Calculated properties

CuPdF4 (space group P21/c) by HSE06 → calculated direct band gap 2.82 eV